Calculated properties

* W₆Ni₆C (space group Fd3̄m, #227): r²SCAN phonon energy at which the cumulative resistivity at 77 K reaches 50% of its total 16 meV
* Zr2FePdSb2 (space group I-42d): r²SCAN u_rms,∥c(Zr, 298 K) 0.066 Å, r.m.s. amplitude of thermal vibration of Zr transverse to the c-axis at T = 298 K 0.066 Å, u_rms,∥c(Fe, 298 K) 0.065 Å, r.m.s. amplitude of thermal vibration of Fe transverse to the c-axis at T = 298 K 0.066 Å, u_rms,∥c(Pd, 298 K) 0.068 Å, r.m.s. amplitude of thermal vibration of Pd transverse to the c-axis at T = 298 K 0.067 Å